Calculated properties

At the r²SCAN+SOC level, HfNTi3 in Pmn21 shows a density of states within about 0.4 eV of the Fermi level of 0.726 states/eV per atom.
According to OFR2, Hf substituting for Ti in C3Nb3Ta2Ti in R3 (site fraction 1/4) has a density of states within about 0.4 eV of the Fermi level of 0.546 states/eV per atom.
According to PET-OMat-S (machine-learned potential), Ru substituting for Fe (site 1 of 3) in FeGa in R-3m (site fraction 1/13) has a substitution energy of 0.4 eV.
According to HSE06, a neutral Zn-on-Hg antisite defect in CdHg2Te4Zn in P-42m (supercell size: 32 atoms) has a theoretical widest gap near the Fermi level of 0.931 eV and a theoretical gap between filled and empty levels of 0.931 eV.